Task: estimate the DFT-r2SCAN result for monoclinic Mg2Pt2Al (space group C2/c).
Answer: bare intraband plasma frequency ħω_p 3.92 eV, minimum unscreened plasma energy over polarizations 3.15 eV, lowest plasmon energy ħω_pl 14.11 eV, −ε′/ε″ (633 nm) 0.30, solar absorptivity of the opaque material 37 % and T_vis of a 10 nm film 32 %

Q: What does DFT-r2SCAN give for orthorhombic Mg4Ru5P2 (space group Pbam)?
A: The bare intraband plasma frequency ħω_p is 3.69 eV, the minimum unscreened plasma energy over polarizations is 2.30 eV, the lowest plasmon energy ħω_pl is 20.28 eV, the solar absorptivity of the opaque material is 50 %, the T_vis of a 10 nm film is 32 % and the width of the hyperbolic frequency range is 0.00 eV.

Q: What does r²SCAN+rVV10 give for monoclinic Ba2In3Bi2 (space group C2/m)?
A: The bare intraband plasma frequency ħω_p is 3.05 eV, the minimum unscreened plasma energy over polarizations is 2.11 eV, the lowest plasmon energy ħω_pl is 10.35 eV, the solar absorptivity of the opaque material is 49 %, the T_vis of a 10 nm film is 27 % and the width of the hyperbolic frequency range is 0.00 eV.

Q: What does DFT-r2SCAN give for monoclinic Hf5NbN6 (space group C2/m)?
A: The bare intraband plasma frequency ħω_p is 5.80 eV, the minimum unscreened plasma energy over polarizations is 5.44 eV, the lowest plasmon energy ħω_pl is 3.69 eV, the transparency bandwidth above the plasmon resonance is 0.00 eV, the −ε′/ε″ (633 nm) is 2.2 and the solar absorptivity of the opaque material is 20 %.

Task: estimate the DFT-r2SCAN result for Ti5TaAl4 (space group P4/mmm).
Answer: bare intraband plasma frequency ħω_p 2.86 eV, minimum unscreened plasma energy over polarizations 1.01 eV, lowest plasmon energy ħω_pl 17.48 eV, −ε′/ε″ (633 nm) 0.07, solar absorptivity of the opaque material 42 % and T_vis of a 10 nm film 21 %

Q: What does DFT-r2SCAN give for Sr2Pd6InGe (space group C2/m)?
A: The bare intraband plasma frequency ħω_p is 3.41 eV, the minimum unscreened plasma energy over polarizations is 2.97 eV, the lowest plasmon energy ħω_pl is 9.27 eV, the solar absorptivity of the opaque material is 45 %, the T_vis of a 10 nm film is 26 % and the width of the hyperbolic frequency range is 0.00 eV.

Q: What does DFT-r2SCAN give for TaRh2Pt6 (space group P42/mnm)?
A: The bare intraband plasma frequency ħω_p is 4.96 eV, the minimum unscreened plasma energy over polarizations is 4.82 eV, the −ε′/ε″ (633 nm) is 0.32, the solar absorptivity of the opaque material is 30 %, the T_vis of a 10 nm film is 16 % and the width of the hyperbolic frequency range is 0.00 eV.

Task: estimate the r²SCAN+rVV10 result for CaLa3Se4 (space group Pm-3m).
Answer: bare intraband plasma frequency ħω_p 4.77 eV, lowest plasmon energy ħω_pl 11.45 eV, solar absorptivity of the opaque material 50 %, T_vis of a 10 nm film 75 % and mean interband ε″ (800–2500 nm) 3.2

Q: What does DFT-r2SCAN give for Na3AuGe4 (space group Pmmn)?
A: The bare intraband plasma frequency ħω_p is 1.81 eV, the minimum unscreened plasma energy over polarizations is 0.55 eV, the lowest plasmon energy ħω_pl is 12.25 eV, the solar absorptivity of the opaque material is 53 %, the T_vis of a 10 nm film is 38 % and the width of the hyperbolic frequency range is 0.00 eV.

Task: estimate the DFT-r2SCAN result for CaMg14Hf (space group P4/mmm).
Answer: bare intraband plasma frequency ħω_p 4.14 eV, lowest plasmon energy ħω_pl 11.11 eV, −ε′/ε″ (633 nm) 1.1, solar absorptivity of the opaque material 22 %, T_vis of a 10 nm film 21 % and width of the hyperbolic frequency range 0.00 eV

Task: estimate the DFT-r2SCAN result for monoclinic AgPdS4 (space group P2/c).
Answer: bare intraband plasma frequency ħω_p 2.41 eV, minimum unscreened plasma energy over polarizations 1.71 eV, lowest plasmon energy ħω_pl 1.04 eV, transparency bandwidth above the plasmon resonance 0.00 eV, solar absorptivity of the opaque material 65 % and T_vis of a 10 nm film 45 %

Q: What does DFT-r2SCAN give for monoclinic PdPt5B3 (space group C2/m)?
A: The bare intraband plasma frequency ħω_p is 4.99 eV, the minimum unscreened plasma energy over polarizations is 3.30 eV, the lowest plasmon energy ħω_pl is 20.22 eV, the solar absorptivity of the opaque material is 48 %, the T_vis of a 10 nm film is 29 % and the width of the hyperbolic frequency range is 0.00 eV.

Task: estimate the DFT-r2SCAN result for hexagonal Zr3Co2AuAl3 (space group P-62m).
Answer: bare intraband plasma frequency ħω_p 2.22 eV, minimum unscreened plasma energy over polarizations 0.60 eV, lowest plasmon energy ħω_pl 16.10 eV, solar absorptivity of the opaque material 42 %, T_vis of a 10 nm film 16 % and width of the hyperbolic frequency range 0.15 eV

Task: estimate the DFT-r2SCAN result for Ba2AuZn2 (space group C2/m).
Answer: bare intraband plasma frequency ħω_p 2.86 eV, minimum unscreened plasma energy over polarizations 2.26 eV, lowest plasmon energy ħω_pl 7.55 eV, −ε′/ε″ (633 nm) 1.0, solar absorptivity of the opaque material 36 % and T_vis of a 10 nm film 46 %

Task: estimate the DFT-r2SCAN result for monoclinic SrBi(BO3)2 (space group C2/c).
Answer: bare intraband plasma frequency ħω_p 2.09 eV, minimum unscreened plasma energy over polarizations 0.28 eV, lowest plasmon energy ħω_pl 1.13 eV, interband threshold energy E_ib 1.24 eV, transparency bandwidth above the plasmon resonance 0.12 eV and solar absorptivity of the opaque material 81 %

Q: What does DFT-r2SCAN give for monoclinic ZnInAl (space group Pm)?
A: The bare intraband plasma frequency ħω_p is 6.97 eV, the minimum unscreened plasma energy over polarizations is 5.97 eV, the lowest plasmon energy ħω_pl is 12.33 eV, the −ε′/ε″ (633 nm) is 0.75, the solar absorptivity of the opaque material is 21 % and the T_vis of a 10 nm film is 10 %.